Computed values

Formula, Symmetry, Case, Method, Remark, Result
V_O with 2 added H near the a-Al2O3/a-InGa3Zn2O8 interface, -, 4.9 Å into the amorphous InGa3Zn2O8 from interface 1, r2SCAN meta-GGA, one site in one model; a lower structure may be missing; the passivant doesn't stay bonded at the defect; a nearby site is lower; a lower state of another sort isn't counted; includes a wider rearrangement of the stack; an unsure charge correction; not checked against measurements, "total binding energy with respect to 2 isolated H atoms (positive = stable), Fermi level at the a-InGa3Zn2O8 valence band edge 9.10 eV; binding energy of 2 H relative to free atoms (positive = bound), with the Fermi level at midgap of amorphous InGa3Zn2O8 7.39 eV; Eb relative to 2 free H atoms (positive if bound), EF at the CBM of a-InGa3Zn2O8 5.68 eV"
"e + Te(SiH3)Cl → Cl + Te(SiH3)+ + 2e (dissociative ionization, gas phase)", -, -, PBE0-D3(BJ)//ωB97X-D3(BJ), not checked against measurements, thermochemical threshold Eth(0 K) 11.05 eV
CuAl2, I4/mcm, "Mn on Al's site, rich limits set by the pure elements or spontaneous vacancies, ignoring other compounds", PBEsol on r²SCAN geometries, not checked against measurements, "Mn impurity formation energy in the Cu-rich limit, referenced to bulk Mn 0.51 eV; Mn impurity formation energy in the Al-rich limit, referenced to bulk Mn 0.77 eV"
"fluorinated wurtzite ZnO(10-10), with 11.9 F per nm²", -, "reaction Zn* + 2 F* + Htfac(g) → Zn vacancy + ZnF(tfac)(g) + HF(g) (tfac = trifluoroacetylacetonate) at a top Zn atom (originally bonded to 4 F and 1 O), 1.34 nm² cell", r²SCAN+rVV10, "this method missed its lab check on which materials etch; the surface is metastable, as it has a lower form", overall ΔE per removed atom 2.27 eV
clean (0001) facet of Ru, -, "reaction MoCp2H2 → C10H11Mo* + H* (by C-H scission; MoCp2H2 = bis(cyclopentadienyl)dihydridomolybdenum), 1.01 nm² cell", optB88-vdW//r²SCAN+rVV10, not checked against measurements, ΔE_rxn (separated reactants → adsorbed products) -3.24 eV
amorphous In-Ga-Zn oxide (In:Ga:Zn = 1:3:6), -, "Zn atom (bonded to 5 O; 2.42 Å from the defect) at interstitial H (charge +1; as a hydroxyl; nearest metals Zn at 2.4 Å, Zn at 2.5 Å, Zn at 2.7 Å, Ga at 2.9 Å and In at 2.9 Å)", r2SCAN meta-GGA, "not checked against measurements; a learned potential made the glass; without the cell's charged background, about 0.2 eV higher per unit of positive charge; with the core hole its sign may differ", "initial-state Zn 1s core-level binding energy shift relative to the Zn average in the defect-free film -0.15 eV; Zn 1s binding energy shift in the initial-state approximation, relative to the same atom without the defect 0.43 eV"
the gas-phase ion-pair formation e⁻ + InS → In⁺ + S⁻ + e⁻, -, -, B2GP-PLYP-D3(BJ)//ωB97X-D3(BJ), not checked against measurements, thermochemical threshold Eth(0 K) 6.77 eV
O vacancy near the amorphous ZrO2/amorphous Al2O3 interface, -, "0.6 Å into the amorphous ZrO2 from interface 2, at a site bonded to 1 Al + 3 Zr", HSE06 hybrid DFT, one site in one model; a metastable level; this method missed its lab check, (+1/0) charge transition level above the VBM of amorphous ZrO2 3.50 eV; CTL (+1/0) depth below the a-ZrO2 CBM 1.57 eV; (+1/0) charge transition level above the VBM of amorphous Al2O3 3.10 eV; CTL (+1/0) depth below the a-Al2O3 CBM 2.34 eV
"one palladium atom on an unsupported, defect-free monolayer of 1T-TiS2", -, where it lands, r²SCAN+rVV10, -, QTAIM charge of Pd 0.15 e; Hirshfeld moment on Pd 0.00 μ_B; net spin moment 0 μ_B; minimum Pd–S distance 2.29 Å; minimum Pd–Ti distance 2.84 Å
cubic boron arsenide, F-43m, "interstitial O (O_{i}), neutral", PBEsol (partly with r²SCAN force constants) + T-matrix, "not checked against measurements; from a small supercell, whose images affect the defect strongly; rough, as an atom is too loosely held to be harmonic", resonance frequency for phonon scattering 1.3 THz
the second intermediate in the aqueous cleavage of the Sc-O bond of Sc(OH)F(H2O)-OSc(OH)2(H2O) (a cluster model of Sc2O3) by HF2⁻, -, "3 further explicit waters, etchant at 1 mol/L, a path on which the metal first binds the new group; at this point: with the bond whole and a new group other than water on the metal", ωB97M-V/SMD//B3LYP-D4, -, Sc(central)–O(leaving) Wiberg index 0.39; central Sc atomic charge (IAO) 1.41 e; IAO atomic charge on the departing O atom -0.85 e
non-crystalline Si3N4 with 4.3 surface NH2 and 4.3 surface NH per square nanometer, -, "reaction N-H* + Mo(NMe2)4 → N-Mo(NMe2)3* + HNMe2 (Mo(NMe2)4 = tetrakis(dimethylamido)molybdenum) at a full inhibitor layer of acetylacetone (enol) (bound by Hacac + NH2* → C5H7O2* + NH3; 3.4 per nm²), less one molecule per cell,, 1.16 nm² cell, gas at 10 Pa", transition-state theory on rev-vdW-DF2//r²SCAN+rVV10, not checked against measurements; its edge-sharing tetrahedra may be unusually reactive; one patch of a glass that a learned potential made; the slab has a lower form; with estimated vibrations, "Arrhenius activation energy at 250 °C, relative to the adsorbed state 3.88 eV; log10 k_fwd (k_fwd in s⁻¹, adsorbed reactant) at 250 °C -24.3; log10 γ (γ = reaction probability per collision) at 250 °C -34.8"